a-SiN:H with 20 at.% H (Si₄₄N₆₂H₂₆ model), reaction Si-N + H2S → Si-SH + H-N of one molecule with one Si-N bond, one site selected as typical, initial bond length 1.77 Å, attacked Si linked to 1 H and 3 N, leaving-group N to 3 Si at 106° and 126° to the bond being broken by r2SCAN+rVV10 (remark: the glass is a bond-switching model) → ZPE correction to the energy of the unreacted molecule next to the bond (relative to the free gas and bare glass) 0.15 eV
organosilicate glass (SiCOH) with CH2 as a quarter of its bridges (modelled as Si32C16O48H32), reaction Si-O + H2 → Si-H + H-O of one molecule with one Si-O bond, at one 1.62 Å bond picked for a low product, with the attacked Si bonded to 4 O, and the leaving O to 2 Si at an angle of 162° to the bond by r2SCAN+rVV10 (remark: the glass is a bond-switching model) → ZPE correction to the energy of the unreacted molecule next to the bond (relative to the free gas and bare glass) 0.05 eV, zero-point vibrational energy (ZPVE) correction to the saddle-point energy relative to the free molecule and the gas-free glass 0.11 eV, zero-point vibrational energy correction to the reaction energy (isolated molecule and bare glass as reactants) 0.25 eV
amorphous SiOCN containing 11 atomic percent hydrogen (modeled as Si₄₀O₄₀N₁₈C₁₀H₁₄), reaction Si-O + NH3 → Si-NH2 + H-O of one molecule with one Si-O bond, single reaction site chosen for low ETS and low E_product, 1.65 Å bond, first shell of attacked Si: 2 O and 2 N, of leaving O: 2 Si, θ(Si–O–Si) = 134° by r2SCAN+rVV10 (remark: the glass is a bond-switching model) → ZPE correction to the energy of the unreacted molecule next to the bond (relative to the free gas and bare glass) 0.05 eV, zero-point vibrational energy (ZPVE) correction to the saddle-point energy relative to the free molecule and the gas-free glass 0.09 eV, zero-point vibrational energy correction to the reaction energy (isolated molecule and bare glass as reactants) 0.06 eV
amorphous SiOₓ with x = 1.75 (modelled as Si40O70), reaction Si-O + H2O → Si-OH + H-O of one molecule with one Si-O bond, at one 1.62 Å bond picked as typical, with the attacked Si bonded to 4 O, and the leaving O to 2 Si at an angle of 125° to the bond by r2SCAN+rVV10 (remark: the glass is a bond-switching model) → ZPE correction to the energy of the unreacted molecule next to the bond (relative to the free gas and bare glass) 0.06 eV, zero-point vibrational energy correction to the reaction energy (isolated molecule and bare glass as reactants) 0.11 eV
Si₃₂P₄O₇₄ model of phosphosilicate glass with one phosphorus atom per eight silicon atoms, reaction P=O + H2O → P(OH)-OH of one molecule with one P=O bond, at one 1.45 Å bond picked for a low transition state and for a low product, with the attacked P bonded to 4 O, and the double bond's O to 1 P by r2SCAN+rVV10 (remark: the glass is a bond-switching model) → ZPE correction to the energy of the unreacted molecule next to the bond (relative to the free gas and bare glass) 0.12 eV, zero-point vibrational energy (ZPVE) correction to the saddle-point energy relative to the free molecule and the gas-free glass 0.01 eV, zero-point vibrational energy correction to the reaction energy (isolated molecule and bare glass as reactants) 0.13 eV
porous OSG (SiCOH) with CH3/Si = 2/3 (Si₂₇C₁₈O₄₅H₅₄ cell), reaction Si-O + HF → Si-F + H-O of one molecule with one Si-O bond, attack on Si bonded to 3 O and 1 C, cleaving one typical 1.63 Å bond to O that bridges 2 Si at 133° by r2SCAN+rVV10 (remark: the glass is a bond-switching model) → ZPE correction to the energy of the unreacted molecule next to the bond (relative to the free gas and bare glass) 0.08 eV, zero-point vibrational energy (ZPVE) correction to the saddle-point energy relative to the free molecule and the gas-free glass 0.01 eV, zero-point vibrational energy correction to the reaction energy (isolated molecule and bare glass as reactants) 0.10 eV
TiO₂ with an amorphous structure, reaction Ti-O + NH3 → Ti-NH2 + H-O of one molecule with one Ti-O bond, breaking one 1.92 Å bond, chosen for its low saddle-point energy, between an attacked Ti with 5 O ligands and a leaving O linking 3 Ti at 105° and 114° to the bond by r2SCAN+rVV10 (remark: a learned potential made the glass; other bonds change too) → ZPE correction to the energy of the unreacted molecule next to the bond (relative to the free gas and bare glass) 0.15 eV
amorphous Si4O5N2, reaction Si-O + HF → Si-F + H-O of one molecule with one Si-O bond, at one 1.64 Å bond picked for a low transition state, with the attacked Si bonded to 3 O and 1 N, and the leaving O to 2 Si at an angle of 94° to the bond by r2SCAN+rVV10 (remark: a learned potential made the glass) → ZPE correction to the energy of the unreacted molecule next to the bond (relative to the free gas and bare glass) 0.07 eV, zero-point vibrational energy (ZPVE) correction to the saddle-point energy relative to the free molecule and the gas-free glass -0.01 eV, zero-point vibrational energy correction to the reaction energy (isolated molecule and bare glass as reactants) 0.11 eV
amorphous Hf2Si2O5N2, reaction Si-O + H2O → Si-OH + H-O of one molecule with one Si-O bond, at one 1.59 Å bond picked as typical, with the attacked Si bonded to 4 O, and the leaving O to 1 Si and 1 Hf at an angle of 129° to the bond by r2SCAN+rVV10 (remark: a learned potential made the glass; other bonds change too) → ZPE correction to the energy of the unreacted molecule next to the bond (relative to the free gas and bare glass) 0.11 eV
CaMgSi₂O₆ with an amorphous structure, reaction Mg-O + H2O → Mg-OH + H-O of one molecule with one Mg-O bond, at one 2.1 Å bond picked for a low transition state, with the attacked Mg bonded to 4 O, and the leaving O to 1 Si, 1 Mg and 2 Ca at angles of 92°, 97° and 110° to the bond by r2SCAN+rVV10 (remark: a learned potential made the glass; other bonds change too; includes a lasting rearrangement of the glass) → ZPE correction to the energy of the unreacted molecule next to the bond (relative to the free gas and bare glass) 0.08 eV
borosilicate glass with four B to 15 Si (modelled as Si30B8O72), reaction B-O + NH3 → B-NH2 + H-O of one molecule with one B-O bond, at one 1.36 Å bond picked as typical, with the attacked B bonded to 3 O, and the leaving O to 1 B and 1 Si at an angle of 143° to the bond by r2SCAN+rVV10 (remark: the glass is a bond-switching model) → ZPE correction to the energy of the unreacted molecule next to the bond (relative to the free gas and bare glass) 0.15 eV, zero-point vibrational energy (ZPVE) correction to the saddle-point energy relative to the free molecule and the gas-free glass -0.01 eV, zero-point vibrational energy correction to the reaction energy (isolated molecule and bare glass as reactants) 0.11 eV
hydrogenated amorphous silicon carbonitride (SiCN:H) with 39% H (modelled as Si36N22C28H54), reaction Si-N + H2S → Si-SH + H-N of one molecule with one Si-N bond, at one 1.71 Å bond picked for a low transition state, with the attacked Si bonded to 4 N, and the leaving N to 1 H and 2 Si at angles of 112° and 127° to the bond by r2SCAN+rVV10 (remark: the glass is a bond-switching model) → ZPE correction to the energy of the unreacted molecule next to the bond (relative to the free gas and bare glass) 0.06 eV